DFT results

MACE-MPA-0 (machine-learned potential) run on La2Ni2GeSi (P-6m2), (11-20) surface, 4.1 Å film finished: surface formation energy = 1.14 J/m^2
HISS run on CoTi4Ge3 (I4/mcm, no. 140), (101) slab, 8.8 Å thick layer finished: D(E) averaged from about 0.2 eV below to about 0.2 eV above E_F = 0.453 states/eV per atom
DFT (r2SCAN) run on KBaSb (P31m), Sn substituting for Sb (next to 3 Ba and 6 K), 1 in 18 finished: calculated maximum gap around the Fermi energy = 0.739 eV, calculated gap between the highest occupied and lowest unoccupied levels = 0.739 eV
HSE06+D3 run on Bi6Se4S2Te3 (Cm) finished: calculated electronic band gap = 0.97 eV
SCAN+rVV10 run on Sn3GeSi2 (I-4m2), neutral O interstitial, 30-atom cell, from the pure elements (remark: doubtful: it includes the strain energy of another functional's geometry) finished: formation energy E_f = -2.49 eV
DFT (r2SCAN) run on Zn2Cd4SeS3Te2 (Cm, no. 8) (remark: doubtful: it includes the strain energy of another functional's geometry) finished: ΔH_f = -0.63 eV/atom
DFT (r2SCAN) run on Zn3Ga3Al (R-3), neutral Zn-on-Ga antisite, 28-atom cell, from the pure elements finished: formation energy E_f = 0.02 eV
hybrid DFT (HSE06) run on Zn2Pt2Ba (I4/mmm, no. 139), (100) slab, 4.3 Å thick layer finished: calculated electronic band gap = 0.00 eV
DFT (r2SCAN) run on GaAlZnSeTe3 (P1, no. 1) finished: bulk modulus B = 37 GPa
HSEsol run on cubic perovskite CaRbH3 finished: calculated electronic band gap = 4.27 eV
hybrid DFT (HSE06) run on Fr2ZnTe2 (C2/c), neutral Te vacancy, 30-atom cell, from the pure elements finished: formation energy E_f = 3.21 eV
hybrid DFT (HSE06) run on Sr2HfZrO6 (I4/m) finished: mass density = 6.551 g/cc, mean distance to the closest neighbouring atom = 2.179 Å, unit-cell edge length a = 5.750 Å, length of lattice vector c = 8.295 Å, Hf–neighbour distance averaged over the 6 closest atoms = 2.068 Å, Zr–neighbour distance averaged over the 6 closest atoms = 2.087 Å
rVV10 run on BSF (Amm2, no. 38) finished: unit-cell edge length a = 2.992 Å, length of lattice vector b = 6.358 Å, length of lattice vector c = 5.411 Å
HSEsol+SOC run on InPtRhHf (I-4m2, no. 119), (100) slab, 8.4 Å thick layer finished: calculated electronic band gap = 0.00 eV
vdW-DF2 run on trirutile Bi2MgO6, Fe substitutional on Bi (Fe_Bi), 1 out of 8 finished: net spin magnetic moment per cell = 3.072 Bohr magnetons, highest spin moment of any atom = 2.133 Bohr magnetons
DFT-PBEsol run on Ge5Si2C (Cmm2, no. 35) finished: D(E) averaged from about 0.4 eV below to about 0.4 eV above E_F = 0.134 states/eV per atom